DFT results

According to PET-OMat-S (machine-learned potential), orthorhombic ordered CdS0.6Te0.4 (space group Imm2, orthorhombic) (+1.5% equibiaxial strain in (010), other strain components zero) has an energy relative to the unstrained cell of 4.092 meV/atom and a mean in-plane stress, positive in tension of 1.411 GPa.
According to PET-OMAD-S (machine-learned potential), orthorhombic lanthanum cuprate (space group Cmce, orthorhombic) (+2% equibiaxial strain in (001), other strain components zero) (remark: doubtful: it relaxed to a cell whose proportions differ from the given one's by over 8%) has an energy relative to the unstrained cell of 8.309 meV/atom and a mean in-plane stress, positive in tension of 4.322 GPa.
At the CHGNet 0.3.0 (machine-learned potential) level, double perovskite tricalcium tungstate (uniaxially strained by +2.4% along [100]) shows an energy relative to the unstrained cell of 2.735 meV/atom and a uniaxial stress, positive in tension of 2.749 GPa.
According to PBEsol, tetragonal Mg2ZnO3 (space group I4/mmm, tetragonal) (+1% equibiaxial strain in (100), other strain components zero) has an energy relative to the unstrained cell of 2.155 meV/atom and a mean in-plane stress, positive in tension of 3.967 GPa.
At the rev-vdW-DF2 level, rhombohedral ordered In0.75Ga0.25Se (space group R3m, rhombohedral) (+2% equibiaxial strain in (0001), other strain components zero) shows an energy relative to the unstrained cell of 5.550 meV/atom and a mean in-plane stress, positive in tension of 1.553 GPa.
According to r2SCAN, tetragonal ZrRh6Al (space group P4/mmm, tetragonal) (+2% equibiaxial strain in (001), other strain components zero) (remark: doubtful) has an energy relative to the unstrained cell of 16.71 meV/atom.
According to PET-OMat-S (machine-learned potential), tetragonal ordered Fe2CoSi0.5Ge0.5 (space group P-4m2, tetragonal) ([001], [100] shear strain component = +4.5%) has an energy relative to the unstrained cell of 9.433 meV/atom and a shear stress of 5.923 GPa.
According to r2SCAN, MnCu4Hg5 (space group P4/mmm) (-2.4% biaxial strain in the (001) plane) (remark: doubtful) has an energy relative to the unstrained cell of 7.305 meV/atom.